Computed values

r2SCAN+U gives tetragonal MgMnTiO4 [P4_322, No. 95] a formation energy of -2.86 eV atom⁻¹.